First-principles data

formula	space group	system	method	remark	result
CsKS	R-3m	-	DFT (PBEsol)	-	static dielectric constant 6.9
CuSiSO2	Pmc21	at 2 GPa	rVV10	without LO-TO splitting	highest phonon wavenumber at q = 0 (without LO–TO splitting) 908 1/cm
PtCu3	Pm-3m	-	DFT (PBEsol)	without LO-TO splitting	highest phonon wavenumber at q = 0 (without LO–TO splitting) 240 1/cm
Na3YP2O8	C2/m	-	DFT (r2SCAN)	-	minimum optical phonon frequency ω_min at the Γ point (imaginary modes negative) 45.55 1/cm; direction-averaged optical dielectric constant 2.592; static refractive index n(0) averaged over directions 1.610
ScAgZnAl	F-43m	-	PBEsol+SOC	without LO-TO splitting	highest phonon wavenumber at q = 0 (without LO–TO splitting) 241 1/cm
InAl5P3Bi3	P3m1	on the lattice of InAl5P3Sb3	DFT (r2SCAN)	-	average DOS within approximately ±0.4 eV of the Fermi level 0.121 states/eV per atom
PbSnSSe	P2/m	-	r2SCAN-L	-	mean atomic volume 27.2 Å^3/atom
Sn₃CaSe₄	Pm3̄m, cubic	-	PET-OMAD-S (machine-learned potential)	-	max. Γ phonon freq. (computed cell) 174.3 1/cm; mixing enthalpy with respect to Fm3̄m SnSe and Fm3̄m CaSe -0.199 meV/atom
fluorite-type GeO₂	-	-	rigid-ion Morse (force field)	-	relative energy vs. the Pa3̄ polymorph 421.8 meV/atom
Sc₂Y₂Si₂N	I4/mmm, tetragonal	-	AM05	-	average DOS within approximately ±0.2 eV of the Fermi level 0.787 states/eV per atom
Sc₂Te	I4/mmm, tetragonal	+3% isotropic strain within the (001) plane	DFT (LDA)	-	average DOS within approximately ±0.2 eV of the Fermi level 1.051 states/eV per atom; E_strained − E_unstrained 15.08 meV/atom; average in-plane stress (tensile positive) 3.549 GPa
Cs₂SeI₄	I4/mmm, tetragonal	+3% isotropic strain within the (001) plane	DFT (r2SCAN)	-	lattice strain Δd/d_0 of the (001) planes -2.451 %
AgNi₂Y₃	P4/mmm, tetragonal	-	PET-OMat-S (machine-learned potential)	-	mean atomic volume 20.8 Å^3/atom
Zn₃HfLi₂	P4/mmm, tetragonal	-	hybrid DFT (HSE06)	-	calculated E_g 0.00 eV
PbOsTaLi	F4̄3m, cubic	-	DFT (PBEsol)	-	calculated E_g 0.67 eV
Sr₂SiO₄	I4/mmm, tetragonal	-	PBEsol+D3	-	minimum optical phonon frequency ω_min at the Γ point (imaginary modes negative) 153.8 1/cm